DFT results

According to r2SCAN + SOC, C15H19CoO in P-1 has a valence-band spin splitting Δ_v of 0.00 meV, a valence-band spin-splitting coefficient α of 0.00 eV Å, a spin-splitting energy ΔE (CB) of 0.00 meV and a conduction band spin splitting parameter α_c of 0.00 eV Å.
According to DFT-r2SCAN, K4GeO3N2H4 in P21/c has an elastic modulus c11 of 41.9 GPa, an elastic modulus c12 of 21.5 GPa, an elastic modulus c13 of 19.8 GPa, an elastic modulus c22 of 37.9 GPa, an elastic modulus c23 of 14.2 GPa and an elastic modulus c33 of 50.6 GPa.
According to r2SCAN+U, NpTl2F6 in Cmcm has a J_s of 0.22 T.
According to r2SCAN+rVV10, Bi2Sr2Te5 in P-3m1 has an electron effective mass in the ab plane of 0.20 m_e and a c-axis electron effective mass of 0.70 m_e.
At the r2SCAN + SOC level, SiBCNH3Cl5 in P21/m shows a bandgap (r2SCAN, SOC included) of 5.37 eV.
At the r2SCAN+rVV10 level, NiTaS5 in Cmcm shows an imaginary part of the interband dielectric function at 3 eV of 6.7 and an imaginary part of the interband dielectric function at 5 eV of 8.3.
At the r2SCAN+rVV10 level, C36H22F10 in P-1 shows a distance to the convex hull of 292 meV per atom, an energy of cohesion of 5.23 eV/atom and a calculated density of 1.60 g/cm^3.
According to DFT-r2SCAN, AuZrGe in Pnma has a real part ε_1 of the complex permittivity for 633 nm light of 8.5 and an imaginary part of the dielectric constant at a wavelength of 633 nm of 22.